Formula & Symmetry & Functional & Result \\
\hline
Li4FeSi2O7 & Cc & r2SCAN+U & theoretical minimum direct band gap 3.15 eV \\
Cd2(C4O4)(OH)2 & Pbca & HSE06 & theoretical minimum direct band gap 3.70 eV; theoretical energy gap including spin-orbit interaction 3.54 eV \\
Na2CdF4 & Pbam & HSE06 & theoretical minimum direct band gap 6.19 eV; theoretical energy gap including spin-orbit interaction 6.09 eV \\
BaTiTeO6 & P312 & HSE06 & theoretical minimum direct band gap 4.16 eV; theoretical energy gap including spin-orbit interaction 4.15 eV; theoretical min. direct gap (incl. SOC) 4.15 eV \\
CaMn(PO4)2 & P-3 & HSE06 & theoretical minimum direct band gap 3.35 eV \\
Rb2MoO3(SeO3) & Pnma & HSE06 & theoretical minimum direct band gap 4.52 eV; theoretical energy gap including spin-orbit interaction 4.43 eV \\
LiUTiS4 & Imma & HSE06 & theoretical minimum direct band gap 1.55 eV \\
NaPuBr6 & R-3 & HSE06 & theoretical minimum direct band gap 1.45 eV \\
La2NiSnO6 & R-3 & HSE06 & theoretical minimum direct band gap 4.75 eV; theoretical energy gap including spin-orbit interaction 4.75 eV \\
YCuMgSe3 & Cmcm & HSE06 & theoretical minimum direct band gap 1.95 eV; theoretical energy gap including spin-orbit interaction 1.83 eV \\
CaFe4(PO4)4 & P-1 & HSE06 & theoretical minimum direct band gap 1.63 eV \\
Na2PdSnF8 & P-1 & HSE06 & theoretical minimum direct band gap 3.68 eV; theoretical energy gap including spin-orbit interaction 3.59 eV; theoretical min. direct gap (incl. SOC) 3.61 eV \\
Ra3CaF8 & I4/mmm & r²SCAN & theoretical minimum direct band gap 6.60 eV; theoretical energy gap including spin-orbit interaction 6.28 eV \\
Ra2NiN2 & I4/mmm & HSE06 & theoretical minimum direct band gap 1.91 eV; theoretical energy gap including spin-orbit interaction 1.91 eV \\
AgI3O8 & Pnc2 & HSE06 & theoretical minimum direct band gap 3.76 eV; theoretical energy gap including spin-orbit interaction 3.50 eV; theoretical min. direct gap (incl. SOC) 3.56 eV \\
CsNa2AgCl4 & Cmcm & HSE06 & theoretical minimum direct band gap 4.74 eV; theoretical energy gap including spin-orbit interaction 4.69 eV \\